[RPBE on rescaled rev-vdW-DF2 geometries] one ruthenium atom incorporated on the silicon sublattice of ScSi at 5.4 Å below the scandium-terminated (010) face, axes c < a < b (remark: the same calculation in rev-vdW-DF2 missed its lab check on pure metals; run without spin, though it may be magnetic): substitutional energy of Ru at the Si site (μ_Ru and μ_Si from the pure solids) = 1.20 eV
[rev-vdW-DF2] Hf in place of one Co atom 1.9 Å below the Co/Si-terminated CoSi2(110) surface, Hf relaxes off the site (remark: this method missed its lab check on pure metals; a host atom moved far off its site; metastable, as the impurity lies lower away from the site): ΔE for host + Hf(s) → host with Hf replacing one Co + Co(s, ferromagnetic) = 1.24 eV, energy of the impurity at this site relative to the same kind of site 3.8 Å deep (negative means more stable here) = -1.11 eV
[rev-vdW-DF2] Sc_Ru in RuAl(110) (Al/Ru-terminated, site depth 2.1 Å) (remark: this method missed its lab check on pure metals): substitutional energy of Sc at the Ru site (μ_Sc and μ_Ru from the pure solids) = -0.67 eV, energy of the impurity at this site relative to the same kind of site 4.2 Å deep (negative means more stable here) = -0.94 eV
[BEEF-vdW on rescaled rev-vdW-DF2 geometries] Sc in place of one Ta atom 1.3 Å below the Al-terminated Al3Ta(110) surface (remark: the same calculation in rev-vdW-DF2 missed its lab check on pure metals): substitutional energy of Sc at the Ta site (μ_Sc and μ_Ta from the pure solids) = -0.27 eV, energy of the impurity at this site relative to the same kind of site 4.0 Å deep (negative means more stable here) = -0.21 eV
[PBEsol on r²SCAN geometries] Na substituting for W in amorphous W64B20N16, mean over sites (remark: not checked against measurements; a learned potential made the glass): substitutional energy with respect to bulk sodium and bulk tungsten = 2.77 eV
[BEEF-vdW on rescaled rev-vdW-DF2 geometries] Zr in place of one Si atom in the top plane of the Co/Si-terminated CoSi(100) surface (remark: the same calculation in rev-vdW-DF2 missed its lab check on pure metals; the clean slab may be magnetic): substitutional energy of Zr at the Si site (μ_Zr and μ_Si from the pure solids) = 0.06 eV
[r²SCAN+rVV10 on rescaled rev-vdW-DF2 geometries] substitutional Zn at the Si site 5.1 Å below the Si/Ti-terminated Ti5Si3(0001) surface (remark: the same calculation in rev-vdW-DF2 missed its lab check on pure metals; the slab may have a lower magnetic state): substitutional energy of Zn at the Si site (μ_Zn and μ_Si from the pure solids) = 1.81 eV
[r²SCAN+rVV10 on rescaled rev-vdW-DF2 geometries] Pt-doped Ru(10-11) (one substitutional Pt in the topmost layer) (remark: the same calculation in rev-vdW-DF2 missed its lab check on pure metals): substitutional energy of Pt at the Ru site (μ_Pt and μ_Ru from the pure solids) = -0.88 eV, energy of the impurity at this site relative to the same kind of site 4.4 Å deep (negative means more stable here) = -0.85 eV
[RPBE on rescaled rev-vdW-DF2 geometries] Si in place of one Ti atom 2.2 Å below the TiN(100) surface (remark: the same calculation in rev-vdW-DF2 missed its lab check on pure metals; run without spin, though it may be magnetic): substitutional energy of Si at the Ti site (μ_Si and μ_Ti from the pure solids) = 3.85 eV
[BEEF-vdW on rescaled rev-vdW-DF2 geometries] Ir_Co in CoAl(110) (Al/Co-terminated, site depth 0.2 Å) (remark: the same calculation in rev-vdW-DF2 missed its lab check on pure metals): ΔE for host + Ir(s) → host with Ir replacing one Co + Co(s, ferromagnetic) = -0.97 eV, energy of the impurity at this site relative to the same kind of site 4.1 Å deep (negative means more stable here) = -0.37 eV
[PBEsol on r²SCAN geometries] Zn substituting for W in amorphous W36Si14N50, mean over sites (remark: not checked against measurements; a learned potential made the glass; the glass settled further at some sites): substitutional energy with respect to bulk zinc and bulk tungsten = 0.24 eV
[PBEsol on r²SCAN geometries] Pt substituting for Ni in amorphous Ni50Zr50, mean over sites (remark: not checked against measurements; a learned potential made the glass; only 2 sites gave a value): substitutional energy with respect to bulk platinum and bulk nickel = -1.17 eV
[BEEF-vdW on rescaled rev-vdW-DF2 geometries] Sc_Pd defect 2.3 Å below the Pd(111) surface (remark: the same calculation in rev-vdW-DF2 missed its lab check on pure metals): substitutional energy of Sc at the Pd site (μ_Sc and μ_Pd from the pure solids) = -4.01 eV, energy of the impurity at this site relative to the same kind of site 4.5 Å deep (negative means more stable here) = -0.26 eV
[RPBE on rescaled rev-vdW-DF2 geometries] Rh_Ti in C49-TiSi2(021) (Si termination, site depth 4.5 Å), axes a < c < b (remark: the same calculation in rev-vdW-DF2 missed its lab check on pure metals; the real surface would probably be partly covered by its own adatoms): substitutional energy of Rh at the Ti site (μ_Rh and μ_Ti from the pure solids) = 1.58 eV
[rev-vdW-DF2] In in place of one Ta atom 0.9 Å below the N-terminated ε-TaN(10-11) surface, In relaxes off the site (remark: this method missed its lab check on pure metals; a host atom moved far off its site): substitution energy of In for Ta (In referenced to gas-phase InH3 minus 3/2 H2, Ta to solid Ta) = -0.07 eV, energy of the impurity at this site relative to the same kind of site 3.3 Å deep (negative means more stable here) = -2.37 eV
[RPBE on rescaled rev-vdW-DF2 geometries] Pd-doped Ti(0001) (one substitutional Pd in the topmost layer) (remark: the same calculation in rev-vdW-DF2 missed its lab check on pure metals; magnetic, but relaxed without spin): substitutional energy of Pd at the Ti site (μ_Pd and μ_Ti from the pure solids) = -1.47 eV, energy of the impurity at this site relative to the same kind of site 4.5 Å deep (negative means more stable here) = -0.56 eV